When the (010) tin sesquiselenide surface (No. 62) (film thickness 4.0 Å) is calculated with GGA-PBEsol, the calculated band gap is 1.7 eV.
We ran r²SCAN on a neutral Sn vacancy in Au2SnSb2 (No. 166) (35-atom host supercell) and found that its density of states within about 0.4 eV of the Fermi level is 0.440 states/eV per atom.
We ran GGA-PBEsol on the (100) NbW2Mo8 surface (No. 12) (film thickness 11.2 Å) and found that its density of states within about 0.2 eV of the Fermi level is 0.791 states/eV per atom.
When a Hg atom occupying an Al lattice site in Ga5AlAs2Sb4 (No. 6) (1 out of 4) is calculated with GGA-PBEsol, the calculated gap between filled and empty levels is 0.000 eV.
We ran r²SCAN on the (010) Sc6SeS5 surface (No. 12) (film thickness 11.0 Å) and found that its density of states within about 0.2 eV of the Fermi level is 0.386 states/eV per atom.
When the (001) HfCoSi2 surface (No. 63) (film thickness 3.9 Å) is calculated with HSE06, the work function is 4.7 eV.
When the (11-20) surface of Zr3NbGa2C2 (P3m1) (4.9 Å film) is calculated with r²SCAN, the mean distance to the nearest neighbour is 2.288 Å, the distance between the film's outermost nuclei is 3.327 Å and the shortest distance between two atoms is 2.059 Å.
When RuFe2Al3 (No. 123) is calculated with GGA-PBEsol, the lowest optical phonon at the zone centre (negative if imaginary) is 148.1 cm⁻¹.